Simulation summary

Crystal	Space group	System	Method	Remark	Result
La5Pb3P	#193	r2SCAN-relaxed structure	LAK + Boltzmann transport with a constant relaxation time	the same calculation in r2SCAN missed its lab check on Hall coefficients for a constant mean free path; its Fermi surface is small, so slight doping could change this greatly; the mean Hall coefficient's sign depends on the scattering that is assumed	ordinary weak-field Hall coefficient at 295 K (negative if electron-like) (field along a) 210 ×10⁻¹⁰ m³/C; ordinary weak-field Hall coefficient at 295 K (negative if electron-like) (field along c) -230 ×10⁻¹⁰ m³/C; ordinary weak-field Hall coefficient at 295 K (negative if electron-like) (averaged over directions) 63.6 ×10⁻¹⁰ m³/C
Nb3B4	#71	r²SCAN geometry, a < b < c setting	PBEsol + Boltzmann transport with a constant relaxation time	the same calculation in r2SCAN missed its lab check on Hall coefficients for a constant mean free path	ordinary weak-field Hall coefficient at 295 K (negative if electron-like) (field along a) -3.23 ×10⁻¹⁰ m³/C; ordinary weak-field Hall coefficient at 295 K (negative if electron-like) (field along b) -0.337 ×10⁻¹⁰ m³/C; ordinary weak-field Hall coefficient at 295 K (negative if electron-like) (field along c) -1.23 ×10⁻¹⁰ m³/C; ordinary weak-field Hall coefficient at 295 K (negative if electron-like) (averaged over directions) -1.60 ×10⁻¹⁰ m³/C